First-principles data

1. Ba$_2$RuZnO$_6$ (space group Fm$\bar{3}$m): DFT-r2SCAN (remark: not the ground state) lattice constant a 8.068 Å, density 6.794 g/cm^3, avg. NN distance r$_{NN}$ 2.131 Å
2. Sb$_2$O$_2$Se (space group Immm): MACE-MPA-0 (machine-learned potential) ΔE$_f$ -0.84 eV per atom